- TiN (titanium nitride) [No. 225], step B, running along a close-packed row and exposing a triangular microfacet, on the titanium-terminated (111) surface, unreconstructed, one layer high, from the vicinal (221) surface with terraces 8.6 Å wide, second lowest-energy edge termination in PBEsol at midway chemical potentials, whose least coordinated atom is Ti with 2 neighbours, with 0.33 fewer N atoms per period than the crystal and its terraces would have, mean over the Ti atoms with 3 neighbours within 2.53 Å: PBEsol displacement u_⊥ from the bulk lattice site (normal to the vicinal plane, positive outwards) -0.06 Å, average relative bond-length change Δd/d_bulk -3.1 %, ε_d − E_F (occupied states only) -2.42 eV